Calculated properties

formula & system & theory & remark & activation energy for reaction out of the adsorbed state from the Arrhenius equation at 250 °C [eV] & log10[k(250 °C)/s⁻¹] for the adsorbed precursor state reacting & log10 of the reverse rate constant in s⁻¹ at 250 °C & log10 of the forward turnover frequency in s⁻¹ at 250 °C, neglecting the reverse reaction \\
\hline
amorphous SiO2 with 4.1 OH per nm² & reaction O-H* + acetone → O-(acetone·H)*, 1.45 nm² cell, gas at 10 Pa & transition-state theory on HSE06-D3(BJ)//r2SCAN+rVV10 & r2SCAN+rVV10 missed its lab check on sticking probabilities; one patch of a glass that a learned potential made; the slab has a lower form & 1.48 & -2.5 & 5.3 & -5.0 \\